1. h-boron nitride, vacancy-hydrogen pair (V_{N}–H_{i}), at the measured lattice, charge -1, spin 1/2, about Cs symmetry, nucleus: B with 2 N at 1.48 to 1.58 Å and 1 B at 1.86 Å, with the most spin, mean of 2 alike: HSE06 (remark: in a test radical the isotropic part was over 25% off the all-electron value) a_iso(¹¹B) 15.1 MHz, b(¹¹B) (A∥ = a + 2b) 20.1 MHz